With ωB97M-V/C-PCM//B3LYP-D4, we obtain for the aqueous etch step in which HF₂⁻ breaks the Si-O bond of the Al-silicate cluster Si(OH)₃-OAl(OH)₂(H₂O) (3 added explicit waters, c(etchant) = 1 mol/L, along the associative path) (remark: this method missed its lab check; the change with temperature is unreliable; the metal has fewer neighbors than in many solids, so may react far more easily than its film; the metal may hold too few waters; forms with a further bridge, which can be much lower, were left out) a common logarithm of the transition-state theory (TST) rate per bond per second in 1 molar etchant at 80 °C of 4.4.
Calculations on a Pd-on-Ga substitution (Pd_Ga) in gallium monophosphide (charge -3, atom: Ga with 4 P at 2.30 to 2.38 Å, 3.8 Å from the defect) with r2SCAN meta-GGA yield a ground-state Bader charge of Ga of 0.77 e and a change in Ga Bader charge relative to the perfect crystal of -0.03 e.
Calculations on CF₂C(OH)CHC(CF₃)OH adsorbed on Al/Cu-terminated η2-CuAl(001) (axes b < c < a) with detailed balance with unit sticking on r²SCAN+rVV10//rev-vdW-DF2 (remark: the same calculation in rev-vdW-DF2 missed its lab check on binding energies) yield a log10 of the desorption rate constant in s⁻¹ at 200 °C of -7.1, a log10 of the desorption rate constant in s⁻¹ at 300 °C of -2.4 and a log10 of the desorption rate constant in s⁻¹ at 400 °C of 0.9.
Calculations on a Ga-on-Zr substitution (Ga_Zr) in orthorhombic lead(II) zirconate (each chemical potential set to the energy per atom of the pure element) with rev-vdW-DF2 with HSE06 band edges (remark: not checked against measurements) yield a formation energy with the Fermi level at midgap of 5.26 eV and an equilibrium charge state for a mid-gap Fermi level of -1 e.
With DFT-LDA, we obtain for rock salt-type GaN:Mg,W (25% Mg, 8.33% W, relative to all cations) (zero stress, one Ga₃₂Mg₁₂W₄N₄₈ special quasirandom structure (SQS)) (remark: not checked against measurements) a cell length a of 4.232 Å.
Calculations on migration of the Ta interstitial in niobium(III) nitride [#187] with optB86b-vdW on r²SCAN geometries (remark: not checked against measurements; the whole cell distorts, so it may depend on the cell's size; a lower path may be missing) yield a migration energy along [001] of 2.65 eV, a migration barrier in all three dimensions of 2.69 eV and a highest saddle-point energy along the Ta diffusion path relative to bulk Ta of 13.89 eV.
With HSE06 hybrid DFT, we obtain for a Sc-on-Zr substitution (Sc_Zr) in baddeleyite (zirconium(IV) oxide) (charge 0, spin 1/2, about C1 symmetry, nucleus: Zr with 7 O at 2.04 to 2.24 Å, 2.17 Å from the atom with the most spin) (remark: a lower, rearranged state exists; the isotropic part is numerically unsure by about 3 MHz; the isotropic part lacks core polarization) an isotropic component of the ⁹¹Zr hyperfine tensor of 11.3 MHz.
Calculations on interstitial F in amorphous In-Ga-Zn oxide (In:Ga:Zn = 2:2:1) with DD-PBE0 (remark: a learned potential made the glass; not checked against measurements; a lower hop is often missed; one hop doesn't show how mobile it is) yield a SD of the lowest hop barrier over sites, F hopping at charge -1 of 0.48 eV.
With RPBE//rev-vdW-DF2, we obtain for the reaction Ti(NH3)CpCl2* → Ti(NH3)CpCl* + Cl* on N/Ti-terminated TiN(100) (remark: this method puts whole depositions too far uphill) a reaction energy with each species adsorbed separately of -0.28 eV.
Calculations on a Si dangling bond back-bonded to three O atoms near the interface of SiO₂ on Si₀.₅Ge₀.₅(001) strained to Si (3.6 Å into the amorphous SiO2 from interface 2, total charge 0, reaction: Si-H + H2O → Si-OH + H2) with HSE06 + transition-state theory with a kT/h prefactor (remark: one path at one site in one model; an end point may not be fully relaxed; not checked against measurements) yield a log10 of the zero-point-energy-corrected forward reaction frequency in Hz (s⁻¹) at 125 °C of -4.8 and a log10 of the zero-point-energy-corrected forward reaction frequency in Hz (s⁻¹) at 400 °C of 2.7.
With HSE06 hybrid DFT, we obtain for a W-on-Hf substitution (W_Hf) in polar orthorhombic hafnium(IV) oxide [#29] (charge -1, spin 3/2, about C1 symmetry, nucleus: O with 3 Hf at 2.03 to 2.12 Å, 2.79 Å from the atom with the most spin) (remark: the electron may be partly the host's own) a ¹⁷O A-tensor eigenvalue of smallest magnitude of -9.40 MHz, a ¹⁷O HFC principal value Aii (second largest in magnitude) of -9.47 MHz, a ¹⁷O HFC principal value Aii (greatest in magnitude) of -12.7 MHz and a core-polarization contribution to the ¹⁷O isotropic hyperfine coupling constant of 0.55 MHz.
With HSE06 on r²SCAN geometries, we obtain for a Ga atom (bonded to 4 O; 2.39 Å from the defect) at interstitial H (charge +1; as a hydroxyl; nearest metals Ga at 2.4 Å, Zn at 2.5 Å, Ga at 2.8 Å, Zn at 2.9 Å and Ga at 3.1 Å) in amorphous In-Ga-Zn oxide (In:Ga:Zn = 3:2:1) (remark: such values missed their lab check; a learned potential made the glass) a NQCC C_Q for Ga-71 of -16.4 MHz.
Calculations on the first intermediate in the aqueous oxidation of the Si-Si bond of SiF3-SiH3 (a cluster model of silicon) by H2O2 with F⁻ (3 further explicit waters, etchant at 1 mol/L, its parts already together, multistep oxidation; at this point: adduct) with B3LYP-D4/C-PCM yield a Si–Si_LG distance (LG: leaving group) of 2.345 Å.
With HSE06 on r²SCAN geometries, we obtain for an In atom (bonded to 4 O at 1.99 to 2.18 Å) in In₂O₃ in the amorphous phase (non-defective cell, melt-quench realization 5) (remark: such values missed their lab check, which had only other elements; a learned potential made the glass) a C_Q(¹¹⁵In) of -292 MHz.
Calculations on a surface Zn atom (bonded to 2 O and 2 F, and to F of the adsorbate; 2.7 Å below the adsorbate-free surface's top heavy atom) beside reacted ClF3 (split into ClF2 (on O and Zn) and F (on Zn)) on fluorinated wurtzite-phase ZnO(101̄0) carrying 11.9 F/nm² (adsorbed at an areal density of 0.75/nm²) with HSE06 ΔSCF on r²SCAN+rVV10 geometries (remark: its lab check passed, but had no case like this; the surface is metastable, as it has a lower form; other products may be lower) yield a ΔEB(Zn 2p3/2) relative to the substrate line of 1.02 eV.
Calculations on the gas-phase reaction TaCl4(O2CH) → TaCl4 + O2CH with a collision-limit estimate on CCSD(T)//PBE0-D3(BJ) (remark: not checked against measurements; a large T1 diagnostic; the program warned about an electronic state) yield a log10 of an upper bound on the high-pressure rate constant in s⁻¹ at 200 °C of -26.4, a log10 of an upper bound on the high-pressure rate constant in s⁻¹ at 300 °C of -18.4 and a log10 of an upper bound on the high-pressure rate constant in s⁻¹ at 400 °C of -12.8.
With optB88-vdW//rev-vdW-DF2, we obtain for the Ir(100) surface reaction Ir(cyclo[CH₂CH₂CHCHCH₂CHCHCH])(MeCp)* → Ir(MeCp)* + cyclo[CH₂CH₂CHCHCH₂CHCHCH]* (remark: this method puts whole depositions too far uphill; an adsorbate's ring lies on the surface, and has nearly left its metal; close to its periodic image, so may depend on the cell's size) a reaction energy with each species adsorbed separately of -0.97 eV.
Calculations on a free-standing 0.43 nm diameter [2-1-10] nanowire of Al3Ir [P63/mmc] (4 atoms per repeat, as Al3Ir, 300 K, current along the wire) with PBEsol + non-self-consistent spin-orbit coupling on rescaled r²SCAN geometries (remark: not checked against measurements; run without spin, though it may be magnetic) yield a ballistic conductance Gb with EF shifted by -0.2 eV of 1.48 G₀, a ballistic conductance Gb with EF shifted by -0.1 eV of 1.13 G₀, a ballistic conductance Gb with EF shifted by +0.1 eV of 2.00 G₀ and a ballistic conductance Gb with EF shifted by +0.2 eV of 1.97 G₀.
Calculations on initially bare Si(111), with adatoms and rest atoms (2×2), after adsorbing 2.6 F per nm² (1.53 nm² cell) with r²SCAN+rVV10 (remark: a rebuilt layer, which a real surface needn't reach) yield a ⟨q_Bader⟩, added F, CN_Si = 1 of -0.88 e and a mean F-Si bond length for added F bonded to 1 Si of 1.609 Å.
With PBEsol on r²SCAN geometries, we obtain for migration of the Pt interstitial in N₃Nb₄ [#139] (remark: not checked against measurements) an in-plane migration barrier, (001) plane of 3.54 eV, an upper bound on the 3D migration barrier of 4.21 eV and a highest saddle-point energy along the Pt diffusion path relative to bulk Pt of 7.47 eV.
Calculations on the reaction I(g) → I(surface) on Nb(110) + 6.5 I/nm² (adsorbed on the bare surface) (surface area of 0.92 nm² per cell) with RPBE//r²SCAN+rVV10 (remark: r2SCAN+rVV10 missed its lab check) yield a cumulative average reaction energy up to this coverage, starting from zero of -3.07 eV.
Calculations on the band of the C-C stretch of CH bonded to two C and Ru (mixed with the bend of CH bonded to two C and Ru; the higher in wavenumber of 2 such; 2 modes per cell) at the reacting site after the step RuCp2 → Ru(C5H5)* + C5H5* on Mo(110) (clean) (in-plane cell area of 1.1 nm²) with DFT (PBEsol) (remark: the product may have lower forms) yield a mean internuclear distance r of the bonds taking part in the stretch of 1.427 Å.
With TASK on r²SCAN+rVV10 geometries, we obtain for 2H-WS2 (P63/mmc) with Os on 4.17% of the W sites (7.7×10²⁰ cm⁻³) (bulk layered crystal, periodic array of neutral dopants, at the undoped r2SCAN+rVV10 lattice, site symmetry mm2, no spin-orbit coupling) (remark: not checked against measurements; other states lie between the host-like edges) a calculated energy gap change due to doping, between the band edges of host character of 0.147 eV.
Calculations on Zr-substituted Ruddlesden-Popper Sr₅Ti₄O₁₃ (2 Zr on Ti sites per 2 f.u.) (lowest arrangement found, stress-free, space group Cc, the ideal Ruddlesden-Popper cell's axes a ≤ b) with r²SCAN+rVV10 (remark: not checked against measurements; includes local shifts around the defects) yield a mean polar off-centring of titanium along the a axis of 0.024 Å, a site-averaged Ti polar displacement δb of 0.024 Å and a mean Ti polar displacement ⟨uc⟩ of 0.009 Å.